Computed values

Within r2SCAN+D3(BJ), Sr2AuP [Fm-3m] is found to have a volume of 26 A^3/atom.
Ba2ScVO6 [Fm-3m] was studied in r2SCAN (remark: without LO-TO splitting), where its highest optical phonon frequency at Γ equals 758 cm⁻¹.
VMoN [P4/nmm] was studied in MS-B86bl, where its calculated energy band gap equals 0.0 eV.
Zn3SnSeTe3 [P4/mmm] was studied in PET-OMAD-S (machine-learned potential), where its frequency of the lowest Γ-point optical mode (negative values denote imaginary frequencies) equals -101.0 cm⁻¹.
3C-silicon carbide [F-43m] (+1.5% shear strain between [110] and [001]) was studied in DD-RSH-CAM, where its calculated energy band gap equals 2.4 eV. Experimentally, unstrained SiC (3C, F-43m) has a band gap of 2.4 eV (300 K).
Within r2SCAN, PbWO5 [Cm] (remark: doubtful) is found to have a direction-averaged hole mass m_h (harmonic mean) of 1.878 m₀.
Within PBEsol, BaPbF6 (barium hexafluoroplumbate) [R-3m] is found to have a calculated energy band gap of 3.0 eV.
BaMg4Ga2Sn [P4/mmm] was studied in r2SCAN, where its mass per unit volume equals 3.974 g/cm3, its average nearest-neighbor distance ⟨d_NN⟩ equals 2.870 Å, its unit-cell edge length a equals 4.736 Å, its cell length c equals 9.179 Å and its mean bond length between the Sn site and its 8 nearest neighbours equals 2.931 Å.